crystal  space group  system  functional  remark  result
elementary step Ni(CO)4* → Ni(CO)3* + CO* on NiAl(110) (Al/Ni termination) precovered with 5.3 CH3 per nm²  -  0.94 nm² cell  harmonic transition-state theory on r²SCAN+rVV10//rev-vdW-DF2  the same calculation in rev-vdW-DF2 missed its lab check on clean surfaces' barriers; may be too fast, as any rise to the separated fragments isn't counted  log10 of the forward rate constant in s⁻¹ (200 °C) 10.2
cubic Y2O3  Ia-3  Ge on Y's site next to interstitial O, charge +2, C1 symmetry  RPBE at r²SCAN's lattice  -  bond length O-O (at the defect) 1.421 Å